DFT results

When cleavage through a sheet of interstitial H in the (111) plane of Al [Fm-3m] (14.52 H per nm² or 1 per primitive cell of the plane, neutral cell, cut between atomic planes 2.30 Å apart) is calculated with RPBE on rescaled r²SCAN geometries (remark: not checked against measurements; the guests by themselves already part the crystal), the Griffith work of fracture after relaxation (both fracture surfaces together) is 0.839 J/m^2.
When decohesion at a (111) layer of interstitial hydrogen atoms in copper [Fm3̄m] (6.03 H per nm² or 1 per 3 primitive cells of the plane, neutral cell, cut between atomic planes 2.06 Å apart) is calculated with RPBE on rescaled r²SCAN geometries (remark: not checked against measurements), the Griffith work of fracture after relaxation (both fracture surfaces together) is 1.651 J/m^2.
When cleavage along a (0001) plane doped with Ge at Co sites in cobalt [P6₃/mmc] (4.78 Ge per nm² or 1 per 4 primitive cells of the plane, neutral cell, cut between atomic planes 1.98 Å apart) is calculated with r²SCAN+rVV10 on rescaled PBEsol geometries (remark: not checked against measurements), the Griffith work of fracture after relaxation (both fracture surfaces together) is 4.18 J/m^2.
When cleavage through a sheet of interstitial H in the (100) plane of Mo [Im-3m] (20.14 H per nm² or 2 per primitive cell of the plane, neutral cell, cut between atomic planes 1.58 Å apart) is calculated with PBEsol on rescaled r²SCAN geometries (remark: not checked against measurements; may be of another magnetic state; may depend on the slab's thickness), the Griffith work of fracture after relaxation (both fracture surfaces together) is 4.27 J/m^2.